When RuO4 adsorbed on amorphous SiO2 with 4.1 Si-CH3 per nm² (coverage 0.69 per nm², intact) is calculated with RPA+rSE@PBEsol//r2SCAN+rVV10 (remark: not checked against measurements; one small patch, and a learned potential made the glass; at best metastable, as a reacted form is lower in r2SCAN+rVV10), the adsorption energy (negative if bound) is -0.53 eV. We ran rev-vdW-DF2 on cyclo[C(CH<sub>2</sub>)CHCHCHCH]* on Si-terminated HfSi(210) (b < c < a setting) (remark: this method missed its lab check) and found that its adsorption energy E<sub>ads</sub> (negative = bound) is -2.49 eV and its formation energy w.r.t. CH<sub>4</sub>(g) + H<sub>2</sub>(g) is 5.35 eV. We ran ωB97M-V//r2SCAN+rVV10 on the TiF<sub>4</sub>/β-Si<sub>3</sub>N<sub>4</sub>(0001) adsorption system with site densities of 6.0 per nm² for NH<sub>2</sub> and 6.0 per nm² for NH (coverage 0.67 per nm², intact) (remark: not checked against measurements) and found that its adsorption energy (negative if bound) is -1.20 eV. We ran rev-vdW-DF2 on surface-bound CH<sub>3</sub>CHCHC(CH<sub>3</sub>)O on silicon-terminated CoSi<sub>2</sub>(111) (remark: this method missed its lab check) and found that its adsorption energy E<sub>ads</sub> (negative = bound) is -1.66 eV and its E<sub>form</sub> (ref. CH<sub>4</sub>(g), H<sub>2</sub>O(g), H<sub>2</sub>(g)) is 3.74 eV.